optB88-vdW//rev-vdW-DF2 gives the reaction Ni(CO)3* → Ni(CO)2* + CO* on Si-terminated NiSi2(111) (remark: this method puts whole depositions too far uphill) a ΔE of reaction with adsorbates at infinite separation of 0.31 eV.
B2GP-PLYP-D3(BJ)//ωB97X-D3(BJ) predicts that the AlF2 + Cl⁻ channel of DEA to gaseous AlF2Cl (remark: not checked against measurements) has a thermochemical threshold E_th(0 K) of 1.40 eV.
optB88-vdW//rev-vdW-DF2 predicts that the Si-terminated IrSi(011) surface with adsorbed F atoms (lattice axes b < a < c) (1.57 nm² cell) (remark: not checked against measurements; the surface itself rearranges) has an integral formation energy per adsorbate at 5.7 nm⁻², referred to gaseous F2 of -4.17 eV and an integral formation energy per adsorbate at 6.4 nm⁻², referred to gaseous F2 of -4.09 eV.
r2SCAN-D4//ωB97X-D3(BJ) predicts that the gas-phase oxidative addition Ir(EtCp) + CH4 → IrH(EtCp)(CH3) (remark: the same calculation in ωB97M-V missed its lab check on transition metals' reaction enthalpies; strong spin-orbit coupling is left out) has a H(products) − H(reactants) at 298 K of -218.7 kJ/mol.
CCSD(T)//ωB97X-D3(BJ) predicts that the gas-phase dissociative ionization e⁻ + SeH(SiMe3) → SeH + SiMe3⁺ + 2 e⁻ (remark: not checked against measurements) has a thermochemical threshold E_th(0 K) of 9.77 eV.
DFT-PBEsol predicts that the step along [001] on the (110) surface of Mo (space group Im-3m) (unreconstructed, one layer high, from the vicinal (310) surface with terraces 4.4 Å wide) (remark: such dipoles came out smaller than the few measured ones) has a dipole moment per step-edge period μ_step (positive for a work function decrease) of 0.290 D.
DFT-r2SCAN predicts that an O atom (bonded to 1 In and 3 Zn; 3.06 Å from the defect) at interstitial H (charge -1; as H on metal; nearest metals Zn at 1.6 Å, In at 1.9 Å, Zn at 2.9 Å, In at 3.1 Å and Ga at 3.2 Å) in amorphous InGaZnO4 (cooled at 270 K/ps) (remark: not checked against measurements; a learned potential made the glass; usually not the lowest form at this charge; without the cell's charged background, about 0.2 eV higher per unit of positive charge; with the core hole its sign may differ) has an initial-state chemical shift of the O 1s binding energy from its mean in the defect-free film of -0.14 eV and an initial-state chemical shift of the O 1s XPS binding energy from the same atom's defect-free value of -0.17 eV.
LC-ωPBE-D3(BJ)/SMD//B3LYP-D4 gives HF2⁻-induced splitting of SiF3-OSi(OSiH3)3 (SiO2 model cluster) at its Si–O bond under aqueous conditions (3 further explicit waters, etchant at 1 mol/L, an alternative to the lowest path found, associative path) (remark: this method missed its lab check; rough, as a constrained structure stands in for a saddle) an overall free-energy barrier ΔG‡ (25 °C, largest climb from the reactants or any earlier minimum) of 40.1 kJ/mol.
transition-state theory on rev-vdW-DF2//r2SCAN+rVV10 gives the reaction O-H* + Ru(EtCp)2 → O-Ru(EtCp)* + EtCpH (Ru(EtCp)2 = bis(ethylcyclopentadienyl)ruthenium) at a full inhibitor layer of butanethiol (bound by BuSH + OH* → C4H9S* + H2O; 5.7 per nm²), less one molecule per cell, on w-CoO(0001) with a bridging OH density of 5.7 × 10¹⁴ cm⁻² (Co native oxide model) (1.40 nm² cell, gas at 10 Pa) (remark: not checked against measurements; a structure isn't fully relaxed; from a constrained structure, not a true saddle; this method nearly closes the oxide's gap; with estimated vibrations) a log10 of the forward rate constant from the adsorbed state (s⁻¹) at 250 °C of -42.0.
DFT (LDA) gives Ba:HfO2 in the antipolar Pbca phase, 3.12 cation% Ba, with compensating V_O on 1.56% of O sites (stress-free, one quasi-random Hf31BaO63 cell) (remark: not checked against measurements) a shortest pseudocubic lattice parameter of 4.951 Å, a second-longest pseudocubic lattice parameter of 5.032 Å and a longest edge of the pseudocubic cell of 5.198 Å.
r2SCAN with HSE06 band edges predicts that a copper interstitial in ferroelectric NbLiO3 (space group R3c, no. 161) (remark: a lower state may be missing; less sure for a partly filled d or f shell; the carriers may be the host's own; a charge may not be stable; the host's gap is unsure; the guest may have taken a host atom's site) has a charge-state transition level (4+/3+) referenced to the VBM of 0.79 eV and a charge-state transition level (4+/3+) under the CBM of 4.24 eV.
a collision-limit estimate on ωB97M(2)//PBE0-D3(BJ) gives the gas-phase reaction GaMe2(StBu) → GaMe2 + StBu (remark: not checked against measurements) a log10 of the upper limit to the high-pressure-limit rate constant (s⁻¹) at 200 °C of -20.0, a log10 of the upper limit to the high-pressure-limit rate constant (s⁻¹) at 300 °C of -13.2 and a log10 of the upper limit to the high-pressure-limit rate constant (s⁻¹) at 400 °C of -8.4.